Computed values

We ran r2SCAN+rVV10 on one Nb atom on free-standing monolayer 1H-MoSe2 with O in place of one Se of the upper face (at its deepest site) (remark: at its deepest site the atom has taken the place of one Mo, which it pushed off; a lower state that displaces an atom of the sheet isn't counted) and found that its shortest Nb-Mo distance is 2.55 Å.